We ran PBEsol+DMFT on Cu₂MnSiSe₄ (#121) and found that its largest paramagnetic-state d-shell local moment at long times is 4.773 μB and its largest equal-time local magnetic moment of any d shell is 4.798 μB.
When B2 CoSi (under biaxial strain of -3% in the (001) plane) is calculated with PBEsol+DMFT, the largest paramagnetic-state d-shell local moment at long times is 0.238 μB, the largest equal-time local magnetic moment of any d shell is 1.311 μB and the quasiparticle mass renormalization is 1.474.
When hcp Fe (P63/mmc) (+1% uniaxial strain along [1-100]) is calculated with PBEsol+DMFT, the largest paramagnetic-state d-shell local moment at long times is 0.332 μB, the largest equal-time local magnetic moment of any d shell is 1.862 μB and the quasiparticle mass renormalization is 1.552.
We ran PBEsol+DMFT on SrNiCuSi (#160) and found that its largest paramagnetic-state d-shell local moment at long times is 0.050 μB, its largest equal-time local magnetic moment of any d shell is 0.919 μB and its quasiparticle mass renormalization is 1.111.
We ran PBEsol+DMFT on Mn3STe2 (Imm2) (on the lattice of Zn3STe2) and found that its largest paramagnetic-state d-shell local moment at long times is 4.731 μB and its largest equal-time local magnetic moment of any d shell is 4.759 μB.
We ran PBEsol+DMFT on ScAgCr₂O₈ (#119) (pressurized to 12 GPa) and found that its largest paramagnetic-state d-shell local moment at long times is 0.058 μB and its largest equal-time local magnetic moment of any d shell is 1.697 μB.
We ran PBEsol+DMFT on WMn₂Al (#123) (lattice parameters set to WMn₂In values) and found that its largest paramagnetic-state d-shell local moment at long times is 0.710 μB, its largest equal-time local magnetic moment of any d shell is 2.065 μB and its quasiparticle mass renormalization is 1.742.
We ran PBEsol+DMFT on IrNi₄ (#139) and found that its largest paramagnetic-state d-shell local moment at long times is 0.330 μB, its largest equal-time local magnetic moment of any d shell is 1.054 μB and its quasiparticle mass renormalization is 1.968.
When LaY₂Co₄Ga₂ (#12) is calculated with PBEsol+DMFT, the largest paramagnetic-state d-shell local moment at long times is 0.439 μB, the largest equal-time local magnetic moment of any d shell is 1.504 μB and the quasiparticle mass renormalization is 1.551.
We ran PBEsol+DMFT on D1a WNi₄ and found that its largest paramagnetic-state d-shell local moment at long times is 0.094 μB, its largest equal-time local magnetic moment of any d shell is 1.042 μB and its quasiparticle mass renormalization is 1.369.
We ran PBEsol+DMFT on Y₂ScNi₉ (#166) (pressurized to 4.5 GPa) and found that its largest paramagnetic-state d-shell local moment at long times is 0.123 μB, its largest equal-time local magnetic moment of any d shell is 1.014 μB and its quasiparticle mass renormalization is 1.511.
We ran PBEsol+DMFT on Sr3Sc2Cr2As2O5 (I4/mmm) and found that its largest paramagnetic-state d-shell local moment at long times is 3.428 μB and its largest equal-time local magnetic moment of any d shell is 3.715 μB.
We ran PBEsol+DMFT on Co8Ni (I4/mmm) and found that its largest paramagnetic-state d-shell local moment at long times is 0.837 μB, its largest equal-time local magnetic moment of any d shell is 1.640 μB and its quasiparticle mass renormalization is 2.394.
We ran PBEsol+DMFT on Co₂Pd₂Mn (#107) and found that its largest paramagnetic-state d-shell local moment at long times is 3.616 μB and its largest equal-time local magnetic moment of any d shell is 3.766 μB.
When NiSiP₂ (#115) (under biaxial strain of -0.5% in the (001) plane) is calculated with PBEsol+DMFT, the largest paramagnetic-state d-shell local moment at long times is 0.078 μB, the largest equal-time local magnetic moment of any d shell is 1.017 μB and the quasiparticle mass renormalization is 1.227.
We ran PBEsol+DMFT on Mn₆CN₂ (#162) (pressurized to 10 GPa) and found that its largest paramagnetic-state d-shell local moment at long times is 1.233 μB, its largest equal-time local magnetic moment of any d shell is 2.323 μB and its quasiparticle mass renormalization is 2.728.
When ε-Co₃N is calculated with PBEsol+DMFT, the largest paramagnetic-state d-shell local moment at long times is 0.509 μB, the largest equal-time local magnetic moment of any d shell is 1.553 μB and the quasiparticle mass renormalization is 2.046.
We ran PBEsol+DMFT on In6TaVO8 (Pmm2) and found that its largest paramagnetic-state d-shell local moment at long times is 0.017 μB and its largest equal-time local magnetic moment of any d shell is 1.485 μB.
We ran PBEsol+DMFT on Mo₅Ni₆Al (#71) and found that its largest paramagnetic-state d-shell local moment at long times is 0.132 μB, its largest equal-time local magnetic moment of any d shell is 1.766 μB and its quasiparticle mass renormalization is 1.301.
We ran PBEsol+DMFT on Ni₂AuAgSn₄ (#10) and found that its largest paramagnetic-state d-shell local moment at long times is 0.065 μB, its largest equal-time local magnetic moment of any d shell is 0.960 μB and its quasiparticle mass renormalization is 1.113.
When Ni₃In₂Sn₃ (#166) is calculated with PBEsol+DMFT, the largest paramagnetic-state d-shell local moment at long times is 0.086 μB, the largest equal-time local magnetic moment of any d shell is 0.959 μB and the quasiparticle mass renormalization is 1.331.
When V₆CuTeSe (#174) (lattice parameters set to Ti₆CuTeSe values) is calculated with PBEsol+DMFT, the largest paramagnetic-state d-shell local moment at long times is 0.649 μB, the largest equal-time local magnetic moment of any d shell is 2.138 μB and the quasiparticle mass renormalization is 1.659.
When Ba₂CaRuSe₆ (#87) is calculated with PBEsol+DMFT, the largest paramagnetic-state d-shell local moment at long times is 0.303 μB and the largest equal-time local magnetic moment of any d shell is 1.310 μB.
We ran PBEsol+DMFT on VIr4Si5 (P3m1) and found that its largest paramagnetic-state d-shell local moment at long times is 0.219 μB, its largest equal-time local magnetic moment of any d shell is 1.779 μB and its quasiparticle mass renormalization is 1.095.
When Co4Mn3 (R-3m) is calculated with PBEsol+DMFT, the largest paramagnetic-state d-shell local moment at long times is 0.752 μB, the largest equal-time local magnetic moment of any d shell is 2.175 μB and the quasiparticle mass renormalization is 1.707.
When VZn5Ag2 (I4/mmm) is calculated with PBEsol+DMFT, the largest paramagnetic-state d-shell local moment at long times is 1.555 μB, the largest equal-time local magnetic moment of any d shell is 2.531 μB and the quasiparticle mass renormalization is 2.350.
When RbCrSe2 (R-3m) is calculated with PBEsol+DMFT, the largest paramagnetic-state d-shell local moment at long times is 3.234 μB and the largest equal-time local magnetic moment of any d shell is 3.429 μB.
When Nb2TaAl (P4/mmm) is calculated with PBEsol+DMFT, the largest paramagnetic-state d-shell local moment at long times is 0.088 μB, the largest equal-time local magnetic moment of any d shell is 1.749 μB and the quasiparticle mass renormalization is 1.081.
When Mo2V2STe7 (P3m1) (+0.5% uniaxial strain along [0001]) is calculated with PBEsol+DMFT, the largest paramagnetic-state d-shell local moment at long times is 0.749 μB, the largest equal-time local magnetic moment of any d shell is 2.005 μB and the quasiparticle mass renormalization is 1.636.
We ran PBEsol+DMFT on Mn₂HgGa (#123) (lattice parameters set to Mn₂ZnGa values) and found that its largest paramagnetic-state d-shell local moment at long times is 2.569 μB and its largest equal-time local magnetic moment of any d shell is 2.969 μB.
We ran PBEsol+DMFT on ZrMnIr (#74) and found that its largest paramagnetic-state d-shell local moment at long times is 1.851 μB, its largest equal-time local magnetic moment of any d shell is 2.637 μB and its quasiparticle mass renormalization is 2.973.
When Y₂Ir₂Co (#71) (pressurized to 15 GPa) is calculated with PBEsol+DMFT, the largest paramagnetic-state d-shell local moment at long times is 0.799 μB, the largest equal-time local magnetic moment of any d shell is 1.589 μB and the quasiparticle mass renormalization is 1.852.